Simulation summary

DFT-HSE06 predicts that a complex of scandium incorporated on the aluminum sublattice and beryllium incorporated on the aluminum sublattice in wurtzite aluminum nitride (charge 0, spin 1/2, about C1 symmetry, nucleus: N with 4 Al at 1.89 to 1.90 Å, 2.87 Å from the atom with the most spin) has a smallest-magnitude principal value of the ¹⁴N hyperfine tensor of 1.30 MHz, a principal component of A(¹⁴N) with the second-largest magnitude of 1.34 MHz, a largest-magnitude principal value of the ¹⁴N hyperfine tensor of 8.99 MHz and a core contribution to A_iso(¹⁴N) of -2.38 MHz.

DFT-HSE06 predicts that Mg on B's site in h-BN (P63/mmc) (at the measured lattice, charge 0, spin 1/2, about C1 symmetry, nucleus: N with 3 B at 1.44 to 1.45 Å, 2.4 Å from the atom with the most spin, mean of 2 alike) has a smallest-magnitude principal value of the ¹⁴N hyperfine tensor of 6.32 MHz, a principal component of A(¹⁴N) with the second-largest magnitude of 6.47 MHz, a largest-magnitude principal value of the ¹⁴N hyperfine tensor of 13.9 MHz and a core contribution to A_iso(¹⁴N) of -2.24 MHz.

DFT-HSE06 gives Fe on Ga's site next to Mg on Ga's site in wurtzite GaN (P63mc) (charge 0, spin 2, about Cs symmetry, nucleus: N with 1 Fe at 1.93 Å and 3 Ga at 1.96 to 1.98 Å, 1.93 Å from the atom with the most spin) a smallest-magnitude principal value of the ¹⁴N hyperfine tensor of 3.85 MHz, a principal component of A(¹⁴N) with the second-largest magnitude of 5.79 MHz, a largest-magnitude principal value of the ¹⁴N hyperfine tensor of 9.06 MHz and a core contribution to A_iso(¹⁴N) of -1.62 MHz.